Simulation summary

Q: What does HSE06 on r²SCAN geometries give for an In atom (bonded to 5 O; 3.34 Å from the defect) at interstitial H (charge -1; as H on metal; nearest metals In at 1.9 Å, In at 2.3 Å, Ga at 3.2 Å, In at 3.2 Å and In at 3.3 Å) in amorphous InGaZnO4 of low density (5.53 g/cm³) (remark: such values missed their lab check, which had only other elements; a learned potential made the glass; usually not the lowest form at this charge)?
A: The nuclear quadrupole interaction constant C_Q(¹¹⁵In) is 285 MHz.

Task: estimate the PBEsol on HSE06 geometries result for the B–vacancy complex (B_Ge–V_Si) in zinc-blende SiGe (an ordered alloy, charge 0, spin 1/2, about Cs symmetry, nucleus: Ge with 3 Si at 2.41 to 2.48 Å, 3.69 Å from the atom with the most spin, mean of 2 alike) (remark: rough, as it's sensitive to the k-mesh; the isotropic part lacks core polarization).
Answer: a_iso(⁷³Ge) -32.1 MHz and b(⁷³Ge) (hyperfine tensor with A∥ = a + 2b) -1.98 MHz

Task: estimate the ωB97M-V//ωB97X-D3(BJ) result for the reaction CuCl(CO)⁺(g) → CuCl(g) + CO⁺(g) (remark: not checked against measurements).
Answer: 0 K dissociation energy 5.80 eV

Task: estimate the PBEsol on HSE06 geometries result for Te on Si's site in diamond cubic Si (Fd-3m) (charge +1, spin 1/2, about Td symmetry, nucleus: Te with 4 Si at 2.64 to 2.65 Å, part of the defect, 2.64 Å from the atom with the most spin) (remark: probably depends on the cell's size; sensitive to the k-mesh; the isotropic part lacks core polarization; in a test radical the isotropic part was over 25% off the all-electron value).
Answer: isotropic ¹²⁵Te hyperfine coupling a -2868 MHz and axial ¹²⁵Te hyperfine coupling b (A∥ = a + 2b) 0.00 MHz